First-principles data

According to r2SCAN+SOC, the (100) facet of TiIr2Ga intermetallic (I4/mmm) (4.1-Å-thick slab) has a work function of 4.23 eV.
According to DFT-r2SCAN, a Co_Fe center (site 1 of 5) in iron silicide (Fe11Si) (C2/m) (on 1 of 33 sublattice sites) has a lattice constant a of 4.027 Å, a lattice constant b of 12.09 Å, a lattice constant c of 5.697 Å, a mean distance from the doped site to its 8 nearest neighbours of 2.449 Å and a change in volume per atom of -0.222 %.
According to DFT-PBEsol, the (100) facet of scandium iron silicide (ScFeSi) (P4/nmm) (9.7-Å-thick slab) has a surface energy of 2.23 J/m².
According to DFT (LDA), the (100) facet of SrAuGa2Sn intermetallic (Imm2) (8.7-Å-thick slab) has a work function of 4.03 eV.
At the PBEsol+D3(BJ) level, the (100) facet of InGa2As2Sb (Imm2) (8.4-Å-thick slab) (remark: doubtful: it includes the strain energy of another functional's geometry) shows a surface energy of 0.77 J/m².
According to DFT-PBEsol, a Zr_Fe center in alpha-iron disilicide (on 1 of 8 sublattice sites) has a substitution energy of 3.46 eV.
At the DFT-HSE06 level, vanadium on the hafnium site in hafnium zirconium titanium nitride (Hf2Zr3TiN6) (C2/m) (on 1 of 6 sublattice sites) (remark: doubtful: the cells may be in different spin or electronic states, so their differences needn't come from the stated change) shows a substitution energy of 0.68 eV.
At the r2SCAN+rVV10 level, a Vac_Al^{×} center (14-fold site) in IrCuAl2 intermetallic (Cmme) (32-atom supercell, referenced to the pure elements) shows a formation energy of 2.98 eV.